{"formula": "reduced-density amorphous InGaZnO4 (ρ = 5.53 g cm⁻³)", "case": "O atom (bonded to 1 In and 2 Ga; to 2 In and 2 Ga without the defect; 3.94 Å from the defect) at an O vacancy holding one H (charge -1; as H on metal; the missing O was bonded to 2 In, 1 Ga and 1 Zn; nearest metals Zn at 1.9 Å, Ga at 2.0 Å, In at 2.6 Å, In at 2.8 Å and Ga at 3.2 Å)", "xc": "LAK on r2SCAN geometries", "remark": "such values missed their lab check; a learned potential made the glass; metals trap two of the electrons, and in HSE06 such forms are almost never as stable as charge +1", "¹⁷O quadrupolar coupling constant C_Q [MHz]": -2.76}